DFT results

According to DFT (LDA), FePd (R-3m) has a volume of 12.8 A^3/atom. According to DFT-PBE, rhombohedral Zr3Si3N8 (R3, rhombohedral) has a volume of 12.0 A^3/atom. According to MACE-MPA-0 (machine-learned potential), orthorhombic HgInGaSe4 (Aem2, orthorhombic) has a volume of 28.8 A^3/atom. According to r²SCAN+D3(BJ), wurtzite GaSb (P63mc) has a volume of 28.4 A^3/atom.